Simulation summary

With DD-PBE0, we obtain for hydrogen interstitial defect in a-In-Sn-O, In/Sn = 5/1 (Fermi level at the conduction band minimum, against ½H2) (remark: a learned potential made the glass; not checked against measurements) a sample-to-sample standard deviation of the lowest-energy-site formation energy, charge state +1 of 0.08 eV and a σ(E_f) across samples (lowest-energy site, q = -1, only the hydride for q = -1) of 0.30 eV.